Computed values

Ni3ZnAl2 intermetallic [P4/mmm, no. 123], (110) surface plane, 8.1 Å thick layer by HSE06 → vacuum work function 4.81 eV
strontium scandium arsenide SrScAs [P4/nmm, no. 129], (100) surface plane, 10.6 Å thick layer by r2SCAN+SOC → vacuum work function 3.19 eV
Ti4MoCo3 intermetallic [P4/mmm, no. 123], (110) surface plane, 8.5 Å thick layer by r2SCAN+rVV10 → vacuum work function 4.34 eV
Au2Al [Fm-3m], (110) surface, 8.5 Å film by HSE03 (remark: doubtful) → vacuum work function 4.65 eV
VIr2Zn intermetallic [P4/mmm, no. 123], (110) surface plane, 9.9 Å thick layer by HSE06 → vacuum work function 5.02 eV
lanthanum boride La3B4 [Immm, no. 71], (100) surface plane, 4.8 Å thick layer by r2SCAN → vacuum work function 2.42 eV
TiAgIn intermetallic [P6_3/mmc, no. 194], (11-20) surface plane, 9.3 Å thick layer by HSE12s → vacuum work function 4.49 eV
Mg3Y2Au4 intermetallic, (10-10) thin film, around 8 Å in thickness, indices relative to the ordered structure's axes, outermost Au exchanged for Cu by PBEsol → vacuum work function 3.39 eV
Mg2RhAu [P4/mmm], (110) surface, 6.9 Å film by WC → vacuum work function 4.03 eV
MgRh2Zn2 intermetallic [P4/mbm, no. 127], (100) surface plane, 10.3 Å thick layer by PBEsol → vacuum work function 4.43 eV
gold gallium antimonide Au2Ga2Sb [P6_3/mmc, no. 194], (0001) surface plane, 12.8 Å thick layer by PBEsol → vacuum work function 4.31 eV
hcp Hf [P63/mmc], (0001) surface, 7.5 Å film by r2SCAN → vacuum work function 4.33 eV; vs measured: Hf (P63/mmc): work function 3.53 eV (thermal work function, thermionic)